{"formula": "cubic TiAuZnIn", "sg": "F-43m, #216", "xc": "SCAN+rVV10", "density of states N(E) averaged over approximately E_F ± 0.2 eV [states/eV per atom]": 0.672, "avg. Fermi velocity v_F [10⁵ m/s]": 2.984}
{"formula": "tetragonal RhAl", "sg": "P4/mmm, #123", "xc": "GGA-PBEsol", "cell volume per atom [A^3/atom]": 13.1}